First-principles data

HSE12s predicts that CuIn$_{3}$As$_{2}$S$_{2}$ [P$\bar{4}$m2] has a B$_{0}$ of 62 GPa.
DFT (PBEsol) gives Y$_{2}$ZnGe$_{3}$ [P$\bar{6}$m2] a B$_{0}$ of 82 GPa.
PET-OMAD-S (machine-learned potential) predicts that Cs$_{2}$Ca$_{2}$AsP [P4mm] has a B$_{0}$ of 23 GPa.
DFT (PBEsol) gives TaTi$_{3}$C$_{4}$ [Pm$\bar{3}$m] a B$_{0}$ of 290 GPa.
PET-OMat-S (machine-learned potential) gives Sc2LaSi6 [P6/mmm] a B$_{0}$ of 81 GPa.
DFT (PBEsol) predicts that TaPt [P4/nmm] has a B$_{0}$ of 255 GPa.
PET-OMAD-S (machine-learned potential) predicts that ZnV$_{4}$GaC$_{2}$ [P$\bar{6}$m2] has a B$_{0}$ of 163 GPa.
r2SCAN meta-GGA gives Ta2CrMn3 [R-3m] (remark: doubtful) a B$_{0}$ of 162 GPa.
DFT (PBEsol) gives TaNb$_{3}$BC$_{3}$ [Cm] a B$_{0}$ of 295 GPa.
SevenNet-0 (machine-learned potential) predicts that Au$_{2}$NiIn [I$\bar{4}$m2] has a B$_{0}$ of 114 GPa.
PET-OMAD-S (machine-learned potential) gives Sn$_{3}$C$_{5}$ [P$\bar{4}$3m] a B$_{0}$ of 175 GPa.
r2SCAN meta-GGA gives NaLiSn$_{2}$F$_{6}$ [R3] (remark: doubtful) a B$_{0}$ of 23 GPa.